First-principles data

Compound & Space group & Case & Functional & Remark & Result \\
\hline
SiC & - & S migration by the interstitial mechanism, 3C, charge +2 & DFT-HSE06 & this method missed its lab check & barrier to long-range migration in 3D 2.49 eV \\
tetragonal ZrO$_{2}$ & - & O-vacancy-assisted migration of O-site F, singly positive & RPA+ on r²SCAN's orbitals & At the highest saddle the closed shell isn't the lowest electronic state; r2SCAN's gap at that k-point is only 0.30 eV in one structure, and the RPA is unsure at small gaps; this method missed its lab check & activation energy for migration in the (0 0 1) plane 1.77 eV \\
corundum Al$_{2}$O$_{3}$ & - & H$_\text{i}$ migration, singly negative & DFT-HSE06 & - & E$_{mig}$ for 3D diffusion 1.40 eV \\
chalcopyrite CuInSe2 & I-42d & Cu migration by the vacancy mechanism, path: the easiest & r²SCAN on a learned potential's paths & - & diffusion energy barrier 1.12 eV \\